DFT results

r²SCAN, initial state alone gives BeIn2O4 (space group No. 62) (element: In) a site-averaged In 3d5/2 BE (initial-state approximation) of 440.89 eV and a range of initial-state In 3d5/2 binding energies across sites of 0.26 eV.